{"compound": "vapor-phase HF addition to WOCl4 producing W(OH)Cl4F", "method": "transition-state theory with Eckart tunneling on ωB97M-V//ωB97X-D3(BJ)", "remark": "not checked against measurements; may be far slower at low pressure", "high-pressure-limit log₁₀(reaction efficiency per collision) at 100 °C": -15.1, "high-pressure-limit log₁₀(reaction efficiency per collision) at 200 °C": -12.9, "high-pressure-limit log₁₀(reaction efficiency per collision) at 300 °C": -11.3, "high-pressure-limit log₁₀(reaction efficiency per collision) at 400 °C": -10.2}
{"compound": "gas-phase reaction Pt(acac)2 + NH2 → Pt(CH3C(O)CHC(CH2)O)(acac) + NH3", "system": "acac: acetylacetonate", "method": "transition-state theory with Eckart tunneling on ωB97M-V//ωB97X-D3(BJ)", "remark": "not checked against measurements", "high-pressure-limit log₁₀(reaction efficiency per collision) at 100 °C": -6.9, "high-pressure-limit log₁₀(reaction efficiency per collision) at 200 °C": -6.3, "high-pressure-limit log₁₀(reaction efficiency per collision) at 300 °C": -5.9, "high-pressure-limit log₁₀(reaction efficiency per collision) at 400 °C": -5.6}
{"compound": "the gas-phase oxidative addition CuCl + HBr → CuHBrCl", "method": "transition-state theory with Eckart tunneling on ωB97M-V//ωB97X-D3(BJ)", "remark": "this method missed its lab check on rates; needs a change of spin, so may be far slower; may be far slower at low pressure; a path in another spin may be far faster", "triplet-channel log_10(reaction probability per collision) at 100 °C and p → ∞": -35.3, "triplet-channel log_10(reaction probability per collision) at 200 °C and p → ∞": -28.2, "triplet-channel log_10(reaction probability per collision) at 300 °C and p → ∞": -23.6, "triplet-channel log_10(reaction probability per collision) at 400 °C and p → ∞": -20.3}
{"compound": "gas-phase ligand exchange TaH3Cp2 + AlCl3 → TaH3CpCl + AlCpCl2", "method": "transition-state theory with Eckart tunneling on ωB97M-V//ωB97X-D3(BJ)", "remark": "not checked against measurements; the pair may be trapped as a complex", "high-pressure-limit log₁₀(reaction efficiency per collision) at 100 °C": -18.0, "high-pressure-limit log₁₀(reaction efficiency per collision) at 200 °C": -15.4, "high-pressure-limit log₁₀(reaction efficiency per collision) at 300 °C": -13.7, "high-pressure-limit log₁₀(reaction efficiency per collision) at 400 °C": -12.5}
{"compound": "the gas-phase protolysis B(CH3)3 + CH3OH → B(CH3)2(OCH3) + CH4", "method": "transition-state theory with Eckart tunneling on ωB97M-V//ωB97X-D3(BJ)", "remark": "this method missed its lab check on rates", "high-pressure-limit log₁₀(reaction efficiency per collision) at 100 °C": -16.6, "high-pressure-limit log₁₀(reaction efficiency per collision) at 200 °C": -14.3, "high-pressure-limit log₁₀(reaction efficiency per collision) at 300 °C": -12.8, "high-pressure-limit log₁₀(reaction efficiency per collision) at 400 °C": -11.6}
{"compound": "the gas-phase silylation Al(CH3)3 + Si2Cl6 → Al(SiCl3)(CH3)2 + SiCl3CH3", "method": "transition-state theory with Eckart tunneling on ωB97M-V//ωB97X-D3(BJ)", "remark": "not checked against measurements", "high-pressure-limit log₁₀(reaction efficiency per collision) at 100 °C": -19.2, "high-pressure-limit log₁₀(reaction efficiency per collision) at 200 °C": -16.4, "high-pressure-limit log₁₀(reaction efficiency per collision) at 300 °C": -14.6, "high-pressure-limit log₁₀(reaction efficiency per collision) at 400 °C": -13.3}
{"compound": "gas-phase reaction CoCp(CO)2 + SiCl(OSiH3)3 → CoCl(CO)2 + Si(OSiH3)3(cyclo[CHCHCHCHCH])", "system": "second reactant: a molecular model of a chloride; surface modeled: silica", "method": "transition-state theory with Eckart tunneling on ωB97M-V//ωB97X-D3(BJ)", "remark": "not checked against measurements; needs a change of spin, so may be far slower; another path, which needs no crossing of spins, may set the rate", "triplet-channel log_10(reaction probability per collision) at 100 °C and p → ∞": -24.4, "triplet-channel log_10(reaction probability per collision) at 200 °C and p → ∞": -20.7, "triplet-channel log_10(reaction probability per collision) at 300 °C and p → ∞": -18.1, "triplet-channel log_10(reaction probability per collision) at 400 °C and p → ∞": -16.3}
{"compound": "the gas-phase oxidative addition MoHCp(CO)2 + H2O → MoH2Cp(OH)(CO)2", "method": "transition-state theory with Eckart tunneling on ωB97M-V//ωB97X-D3(BJ)", "remark": "this method missed its lab check on rates; may be far slower at low pressure", "high-pressure-limit log₁₀(reaction efficiency per collision) at 100 °C": -8.9, "high-pressure-limit log₁₀(reaction efficiency per collision) at 200 °C": -8.0, "high-pressure-limit log₁₀(reaction efficiency per collision) at 300 °C": -7.4, "high-pressure-limit log₁₀(reaction efficiency per collision) at 400 °C": -6.9}